HSE06 ΔSCF on r2SCAN geometries predicts that a metal with a share of the trapped electrons at interstitial H (charge -1; with two electrons trapped on metals) in amorphous InGaZnO_x (In/Ga/Zn molar ratio 3/1/1) (remark: not checked against measurements; a learned potential made the glass; without the cell's charged background, about 0.2 eV higher per unit of positive charge; most sites may ionize in a larger cell; some sites aren't minima in HSE06; most sites include a lasting rearrangement of the glass; most sites are probably less stable than at charge +1) has an average In 3d binding energy shift for 38 sites occupied by In, with respect to the In average in the defect-free film of -0.42 eV, a lowest In 3d binding energy shift among 38 In sites with respect to the In average in the defect-free film of -1.24 eV, a maximum ΔEB(In 3d) over 38 In-occupied sites, referenced to the mean for In in the defect-free film of 0.10 eV, an avg. ΔBE(In 3d) (13 sites bonded to 3 O, vs. mean In BE of the defect-free film) of -0.37 eV, an avg. ΔBE(In 3d) (16 sites bonded to 4 O, vs. mean In BE of the defect-free film) of -0.51 eV and an avg. ΔBE(In 3d) (9 sites bonded to 5 O, vs. mean In BE of the defect-free film) of -0.36 eV.
r2SCAN ΔSCF on r2SCAN+rVV10 geometries gives a C atom (in C7H10NZr; bonded to H, 2 C and Zr; one of 5 alike) of the adsorbed product of the step O-Zr(C5H5)(NMe2)2* → O-Zr(C5H5)(NMeCH2)* + HNMe2 (earlier: ZrCp(NMe2)3 binds at O-H and loses NMe2 as HNMe2) on hydroxylated monoclinic ZrO2(-111) surface (4.5 bridging OH/nm²) (adsorption density 0.75 nm⁻²) (remark: not checked against measurements; the product may have lower forms) a ΔBE(C 1s) vs. gas-phase ZrCp(NMe2)3 C bonded to H, 2 C and Zr of -0.56 eV, an initial-state part of the C 1s shift (relative to C bonded to H, 2 C and Zr in gaseous ZrCp(NMe2)3) of 0.27 eV and a final-state (screening) part of the C 1s shift (relative to C bonded to H, 2 C and Zr in gaseous ZrCp(NMe2)3) of -0.83 eV.
r2SCAN meta-GGA gives C on As's site next to Te on As's site in zinc-blende GaAs [F-43m] (charge 0, atom: Ga with 1 C at 2.02 Å, 2 As at 2.49 Å and 1 Te at 2.76 Å, 2.0 Å from the defect) a ground-state partial charge on gallium from Bader analysis of 0.81 e and a change in Ga Bader charge relative to the perfect crystal of 0.14 e.
HSE06 + one-dimensional multiphonon theory gives Al at the C position (Al_C) in 4H-SiC (at the h site of C, total magnetic moment 1 μ_B for q = 0 and 0 μ_B for q = -1, metastable configuration for q = -1) (remark: the same atoms are lower as another defect; from an extrapolated curve; other routes probably dominate; such values missed their lab check badly, and real capture can be far faster) a hole capture cross-section σp at 300 K via direct multiphonon emission, defect charge q = -1 before capture of 6.1e-22 cm², a hole capture cross-section σp at 150 K via direct multiphonon emission, defect charge q = -1 before capture of 6.1e-22 cm², a hole capture cross-section σp at 450 K via direct multiphonon emission, defect charge q = -1 before capture of 1.3e-21 cm², a hole trapping coefficient at 300 K via direct multiphonon emission, trap charge state -1 prior to capture of 5.6e-15 cm³/s and an Ea of the hole-capture cross-section σp(T) around 300 K (initial charge state q = -1) of 0.03 eV.
HSE06+rVV10 on r2SCAN+rVV10 geometries gives one Mn atom on free-standing pristine monolayer 1H-WSe2, at 6% biaxial tension (remark: the same calculation in r2SCAN+rVV10 missed its lab check) an Eb at the lowest-energy site, relative to the free atom (positive = bound) of 1.40 eV and a transition-state energy relative to the isolated atom, for passage through the sheet of -0.44 eV.
DFT (PBEsol) gives Sb on Ru's site at the basal ⟨a⟩ edge dislocation in Ru [P63/mmc] (Burgers vector 1/3⟨11-20⟩, line along ⟨1-100⟩, glide plane (0001), one defect per 9.3 Å of line) a bulk value of the shortest Sb bond length of 2.70 angstrom and a net charge on the antimony atom from Löwdin population analysis, in the bulk of 0.13 e.
r2SCAN-D4/SMD//B3LYP-D4 gives the aqueous cleavage of the Hf-N bond of Hf(OH)3-NHHf(OH)3 (a cluster model of the oxidised surface of a nitride of Hf) by F⁻ (3 further explicit waters, etchant at 1 mol/L, a path on which the metal first binds the new group) (remark: this method missed its lab check; includes the metal's uptake of water; the metal may hold too few waters; forms with a further bridge, which can be much lower, were left out) a Gibbs energy of the Hf–N cleavage transition state (TS2) at 25 °C measured from the reactants at infinite separation of -131.2 kJ mol⁻¹.
r2SCAN molecular dynamics gives one impact of a neutral 50 eV Ar atom on Si0.5Ge0.5(100)-(2×1):Cl surface with one Cl bonded to each dimer atom (tilted 75° from normal incidence, impact parameter 1.85 Å relative to Cl 1.9 Å above the top and 1.08 Å relative to Cl 2.0 Å above the top, 0 K, depth referenced to the highest host atom (negative above)) (remark: one trajectory, not a mean) an Ek(slab) after 25.9 fs of 0.00 eV, an Ek(slab) after 30.1 fs of 0.00 eV, an Ek(slab) after 68.2 fs of 1.30 eV, an Ek(slab) after 84.8 fs of 2.76 eV, an Ek(slab) after 104 fs of 4.25 eV and an Ek(slab) after 140.4 fs of 2.95 eV.
ωB97X-D3(BJ) gives the oxidative addition [Rh(Me-amd)(CO)2] + H2O → [RhH(Me-amd)(OH)(CO)2] in the gas phase (Me-amd: N,N'-dimethylacetamidinate) a Hirshfeld stockholder charge of the first reactant's rhodium atom of 0.22 e, an O–H interatomic distance for the bond undergoing reaction in the second reactant of 0.96 angstrom, an O-H Mayer BO (reacting bond, reactant 2) of 1.00 and a Hirshfeld charge of the oxygen atom in the second reactant of -0.33 e.
r2SCAN meta-GGA gives an In atom (bonded to 6 O; 3.64 Å from the defect) at an O vacancy with one H 4.0 Å away (charge +1; as H on metal; the missing O was bonded to 1 In and 2 Zn; the metals nearest to the vacant site are Zn at 1.8 Å, In at 2.2 Å, Zn at 2.3 Å, In at 2.8 Å and Ga at 3.1 Å) in melt-quenched amorphous InGaZnO4 (quench rate 270 K/ps) (remark: such values missed their lab check, which had only other elements; a learned potential made the glass; includes a lasting rearrangement of the glass; the sign means little, as η is near 1) a nuclear quadrupole interaction constant C_Q(¹¹⁵In) of -172 MHz and an EFG asymmetry parameter η of 0.96.
HSE06-D3(BJ)//r2SCAN+rVV10 gives the etch step Cl2(g) → Cl (on its neighbour Ge) + Cl (on the site's own Ge), with the surface's Ge-Ge (the named bond) parted (the first reaction of Cl2 near the Ge-Ge chain bond of (*Ge)(*GeF)GeF2; once the site has reacted with 1 F2) on Ge(110), with one F on each top Ge atom (1.36 nm² cell) (remark: r2SCAN+rVV10 missed its lab check on barriers; another bond may react more easily) an intrinsic activation energy (relative to the adsorbed reactant) of 0.67 eV, a TS energy relative to separated reactants of 0.37 eV, an Eb,rev of 2.66 eV and an overall barrier (largest rise from any state to a later one) of 0.67 eV.
HSE06 ΔSCF gives a Si atom (bonded to 3 N at 1.67 to 1.70 Å and 1 Se at 2.72 Å; bonded to the added Se; 5.8 Å into the amorphous Si3N4 from the other interface) at an N dangling bond (backed by two Si) with Se in place of the N (charge +2; 5.3 Å into the amorphous Si3N4 from the interface) in a stack of SiO2/Si3N4 interface (remark: atoms' shifts narrowly missed their lab check; one small model of the interface; the frozen core made Si's shifts 12% too large in test molecules) a Si 2p binding energy shift with respect to the same atom without the defect of 1.55 eV.